At the PBEsol level, Zn4S3Te [P3m1] shows an energy of formation of -0.65 eV per atom.
At the LDA level, tetragonal Ba2VSbO6 [P4/mmm] (remark: doubtful: it includes the strain energy of another functional's geometry) shows an energy of formation of -2.65 eV per atom.
According to vdW-DF-cx, tetragonal VW4GeSi9 [I4mm] (remark: doubtful: it includes the strain energy of another functional's geometry) has an energy of formation of -0.34 eV per atom.
At the PBE level, monoclinic Bi2TaNbO8 [Pm] shows an energy of formation of -1.91 eV per atom.
According to PET-OMAD-S (machine-learned potential), CSi5 [P3m1] has an energy of formation of 0.24 eV per atom.
At the PBEsol level, hexagonal Ca3Ag3AsP2 [P-6] shows an energy of formation of -0.81 eV per atom.
According to LDA, hexagonal YPt5 [P6/mmm] has an energy of formation of -0.67 eV per atom.
According to PET-OMAD-S (machine-learned potential), trigonal Sn2S2SeTe [P3m1] (P3m1 site ordering, fraction of unlike pairs = 30%) (remark: doubtful: it includes the strain energy of another functional's geometry) has an energy of formation of -0.29 eV per atom.
At the r2SCAN level, monoclinic SrCaCd4Bi4 [P2/m] (remark: doubtful: it includes the strain energy of another functional's geometry) shows an energy of formation of -0.46 eV per atom.
According to rev-vdW-DF2, monoclinic Ta3Nb3Br16 [Cm] has an energy of formation of -1.18 eV per atom.
According to PBEsol, hexagonal CdPb4S5 [P-6m2] has an energy of formation of -0.42 eV per atom.
At the SevenNet-l3i5 (machine-learned potential) level, NaAu7O4 [C2/m] shows an energy of formation of -0.22 eV per atom.
At the PBE level, cubic Fe3Pb [Fm-3m] shows an energy of formation of 0.43 eV per atom.
According to LAK, monoclinic La3YO6 [Pm] (remark: doubtful: it includes the strain energy of another functional's geometry) has an energy of formation of -3.80 eV per atom.
At the PBEsol level, Ta3SnTe6 [P63/mcm] shows an energy of formation of -0.30 eV per atom.
According to PBE, tetragonal Ba2LaTaO6 [P4/mmm] has an energy of formation of -2.87 eV per atom.